bare monoclinic HfO2(-111), surface Hf atom (bonded to 6 O, and to F of the adsorbate; 1.3 Å below the adsorbate-free surface's top heavy atom; one of 4 alike) beside the adsorbed product of the step WF6 → WF5* + F*, coverage 0.76 per nm²
functional: HSE06 ΔSCF on r2SCAN+rVV10 geometries
remark: its lab check passed, but had no case like this; its calibration, in a metal, may not carry over; the product may have lower forms; less sure for a transition metal in a compound
Hf 4f7/2 binding energy (referenced to the vacuum level of the adsorbate-free surface, calibrated to one measured line): 21.73 eV